{"compound": "Cl1 Mo1 N1", "space_group": "R3m", "method": "HSE06+D3", "formation energy [eV atom⁻¹]": -0.16}
{"compound": "LaSc2O4", "space_group": "Cmcm", "method": "DFT (r2SCAN)", "net magnetization [μB per atom]": 0.00}
{"compound": "Al3 F12 Mg1 N1 O1", "space_group": "R3m", "method": "r2SCAN+rVV10", "shear modulus [GPa]": 46, "Young's modulus (Y) [GPa]": 111}
{"compound": "Ca1 Li1 O6 Ta1 Ti1", "space_group": "P-1", "method": "DFT (r2SCAN)", "average volume per atom [A^3/atom]": 11.0}
{"compound": "In1 N2 Y3", "space_group": "P6_3/mmc", "method": "rev-vdW-DF2", "average volume per atom [A^3/atom]": 18.8}
{"compound": "La1 Mg5 S11 Sb9 Se9", "space_group": "Cm", "method": "MPB, on r2SCAN with the gap of HSE06", "smallest centre-to-centre separation of a waveguide pair at λ = 1310 nm [nm]": 1112}
{"compound": "Cu4 K1 S1 Te2", "space_group": "P4/mmm", "method": "DFT-PBEsol", "net magnetization [μB per atom]": 0.00}
{"compound": "Ag1 Te3(10-14) slab", "space_group": "R-3m", "method": "DFT (r2SCAN)", "surface energy γ [J m⁻²]": 0.11}